HSE06 + one-dimensional multiphonon theory gives Si on N's site next to a vacancy of N in β-Si3N4 (space group P63/m) (on the N site with 3 Si neighbours at a mean 1.74 Å and the N site with 3 Si neighbours at a mean 1.74 Å, net spin 1 μB at charge -1 and 0 μB at charge -2) (remark: one charge is never the lowest (negative U); depends on where the coupling is taken; such values missed their lab check badly, and real capture can be far faster) a direct multiphonon capture cross-section at 300 K (electron capture at charge -1) of 8.1e-23 cm², a direct multiphonon capture cross-section at 150 K (electron capture at charge -1) of 5.3e-24 cm², a direct multiphonon capture cross-section at 450 K (electron capture at charge -1) of 5.2e-22 cm², a direct multiphonon capture coefficient at 300 K (electron capture at charge -1) of 1.1e-15 cm³/s and an activation energy of the capture cross-section near 300 K (electron capture at charge -1) of 0.11 eV.
HSE06 on r2SCAN geometries predicts that an In atom (bonded to 5 O; to 6 O without the defect; 2.47 Å from the defect) at an O vacancy (charge +2; the missing O was bonded to 1 In and 2 Ga; nearest metals Ga at 2.2 Å, In at 2.5 Å, Ga at 2.7 Å, Ga at 3.2 Å and In at 3.7 Å) in a-InGaZnO$_4$ obtained at a quenching rate of 3 K ps⁻¹ (remark: such values missed their lab check, which had only other elements; a learned potential made the glass; includes a lasting rearrangement of the glass) has a quadrupole coupling C_Q of ¹¹⁵In of 197 MHz.
transition-state theory on RPBE//r2SCAN+rVV10 gives the etch step *RuO + *O → RuO2(g) (the Ru is an adatom, and takes O from the terrace) on Ru(0001) with its terrace covered by 1.0 O per nm² (1.01 nm^2 surface supercell) (remark: not checked against measurements; a higher saddle may lie on the way; a structure isn't fully relaxed; its electronic state is in doubt; the products lie above the transition state; the saddle may be that of another motion) a log10 of the rate constant of crossing the barrier in s⁻¹ (25 °C) of 5.5, a log10 of the rate constant of crossing the barrier in s⁻¹ (250 °C) of 9.1 and a log10 of the rate constant of crossing the barrier in s⁻¹ (600 °C) of 11.0.
HISS + one-dimensional multiphonon theory with HSE06 coupling predicts that O-site N (NO) in wurtzite ZnO (space group P6$_3$mc, No. 186) (net spin moment: 2 μB for charge +3, 1 μB for charge +2) (remark: one charge is never the lowest (negative U); the repulsion is overstated; such values missed their lab check badly, and real capture can be far faster) has a direct multiphonon capture cross-section at 300 K (hole capture at charge +2) of 1.9e-20 cm².